Simulation summary

Task: estimate the GGA-PBE result for MoSn3S8 [R-3m].
Answer: volume 24.1 Å³/atom

Task: estimate the GFN1-xTB (tight binding) result for B2Al5P2As5 [No. 160].
Answer: shear modulus (Hill average) 23.69 GPa, Young's modulus (Hill average) 65.04 GPa, elastic constant C11 129.8 GPa, elastic constant C12 66.05 GPa, elastic constant C13 51.48 GPa and elastic constant C33 172.5 GPa

Q: What does GGA-PBEsol give for a sheet of VSeTe (+3% uniaxial strain in its plane, at right angles to a shortest lattice vector, other dimensions held)?
A: The mean distance to the nearest neighbour is 2.548 Å, the height between the outermost atoms is 3.290 Å, the shortest distance from V to its first shell of neighbours is 2.471 Å and the longest distance from V to its first shell of neighbours is 2.718 Å.

Task: estimate the MACE-MPA-0 (machine-learned potential) result for SmGd [No. 194] (remark: without LO-TO splitting).
Answer: highest zone-center phonon 76 cm-1